AgAu5Ga (P4/mmm) | r²SCAN | elastic shear modulus 19.4 GPa | tensile modulus 55.3 GPa | lateral contraction ratio ν 0.43 | crystal density 15.3 g/cc | incompressibility K 127 GPa | universal elastic anisotropy index 1.4
VO(SeO4) (#15) | r²SCAN | elastic shear modulus 55.9 GPa | tensile modulus 135 GPa | lateral contraction ratio ν 0.21 | crystal density 4.01 g/cc | incompressibility K 57.0 GPa | universal elastic anisotropy index 2.7
BaCu5In (#119) | r²SCAN | elastic shear modulus 19.7 GPa | tensile modulus 54.2 GPa | lateral contraction ratio ν 0.38 | crystal density 7.84 g/cc | incompressibility K 74.2 GPa | universal elastic anisotropy index 2.2
AgCuZnSnSe4 (I-4) | r²SCAN+rVV10 | elastic shear modulus 20.0 GPa | tensile modulus 54.1 GPa | lateral contraction ratio ν 0.35 | crystal density 5.74 g/cc | incompressibility K 62.1 GPa | universal elastic anisotropy index 0.91
Pd8Cu2Sn (#12) | r²SCAN | elastic shear modulus 49.7 GPa | tensile modulus 136 GPa | lateral contraction ratio ν 0.37 | crystal density 11.2 g/cc | incompressibility K 174 GPa | universal elastic anisotropy index 1.5
Ca2HfTiAs4 (#10) | r²SCAN | elastic shear modulus 50.8 GPa | tensile modulus 125 GPa | lateral contraction ratio ν 0.23 | crystal density 5.72 g/cc | incompressibility K 77.9 GPa | universal elastic anisotropy index 0.73
B1 TlCl | r²SCAN+rVV10 | elastic shear modulus 6.7 GPa | tensile modulus 18.3 GPa | lateral contraction ratio ν 0.38 | crystal density 6.18 g/cc | incompressibility K 24.8 GPa | universal elastic anisotropy index 14 [expt.: density 6.37 g/cm³ (NaCl structure); TlCl (Pm-3m): shear modulus 9.2 GPa, Young's modulus 24 GPa, Poisson's ratio 0.33, bulk modulus 23.5 GPa]
Zr3PtAl3 (#63) | r²SCAN | elastic shear modulus 64.6 GPa | tensile modulus 166 GPa | lateral contraction ratio ν 0.29 | crystal density 6.93 g/cc | incompressibility K 129 GPa | universal elastic anisotropy index 2.2